| Compound | Symmetry | Case | Method | Remark | Result | measured |
|---|---|---|---|---|---|---|
| C15 ZrFe2 | Fd-3m | - | r2SCAN | doubtful: it includes the strain energy of another functional's geometry | formation energy -0.2 eV atom⁻¹ | formation enthalpy -75 kJ/mol, or -0.26 eV/atom |
| MgCd3Zn3O7 | Cm | - | PBE | - | harmonic mean of the directional hole effective masses 0.271 mₑ | - |
| RuRhCo2 | Cmmm | biaxial ε_∥ = -0.8%, (001) plane | PET-OMat-S (machine-learned potential) | - | strain energy per atom 2.012 meV per atom; half-trace of the in-plane stress tensor (compression negative) -3.339 GPa | - |
| Mo3Fe3Sn2 | Amm2 | - | PBE | - | DOS near E_F (about ±0.2 eV) 0.590 states/eV per atom; degree of spin polarisation around E_F 5.31 %; highest spin moment of any atom 2.461 μB | - |
| AlBNAs | R3m | - | RPBE | without LO-TO splitting | highest phonon wavenumber at q = 0 (without LO–TO splitting) 826 cm⁻¹ | - |
| Bi2Se3 | Pnma | - | HSEsol | - | theoretical smallest valence-to-conduction band gap at the same k-point 1.380 eV | Bi2Se3 (tetradymite, R-3m): band gap 0.27 eV (298 K) |
| MoPdGe | P4/nmm | - | PBEsol | - | crystal density 9.776 g/cm3; average nearest-neighbor distance ⟨d_NN⟩ 2.568 angstrom; a-axis lattice constant 3.756 angstrom; lattice parameter c 6.621 angstrom; avg. NN distance at the Mo site (12 neighbors) 2.738 angstrom | - |
| WPCl | - | sheet | PBEsol | doubtful | electron affinity (EA) 5.6 eV | - |
| HfSnSi2O8 | Immm | - | PBEsol | - | theoretical bandgap 2.5 eV | - |
| HfV2N3 | I4/mmm | - | PBEsol | - | crystal density 9.219 g/cm3; average nearest-neighbor distance ⟨d_NN⟩ 2.010 angstrom; a-axis lattice constant 3.009 angstrom; lattice parameter c 12.83 angstrom; avg. NN distance at the V site (6 neighbors) 2.131 angstrom | - |
| GeSiO4 | C2 | - | PBE+D3(BJ) | - | CBM effective mass 0.80 mₑ | - |
| TiSnS4 | Cmmm | - | MACE-MPA-0 (machine-learned potential) | - | formation energy -0.7 eV atom⁻¹ | - |
| ZrO2 | Pca2_1 | biaxial ε_∥ = +2%, (100) plane | PBE | without LO-TO splitting | highest phonon wavenumber at q = 0 (without LO–TO splitting) 671 cm⁻¹ | unstrained ZrO2 (monoclinic, P21/c): highest zone-centre phonon 757 cm⁻¹ (highest Raman-active mode, Raman spectroscopy) |
| ZrWN2 | P-6 | biaxial ε_∥ = -0.5%, (10-10) plane | PBE | - | atomic volume 12 Å³ per atom | - |
| Fe3CoPt3 | Cm | - | EAM (force field) | without LO-TO splitting | highest phonon wavenumber at q = 0 (without LO–TO splitting) 258 cm⁻¹ | - |
| PbMnPAs | P3m1 | - | revTPSS | - | DOS near E_F (about ±0.2 eV) 0.724 states/eV per atom; average v_F 3.772 10⁵ m/s | - |